Q: What does DFT-HSE06 give for an interstitial Au atom ($\mathrm{Au_{i}}$) in GaSb (gallium antimonide)?
A: The distance from the Au atom to its nearest neighbour, Ga (charge +1) is 2.59 Å and the distance from the Au atom to its nearest neighbour, Ga (charge 0) is 2.65 Å.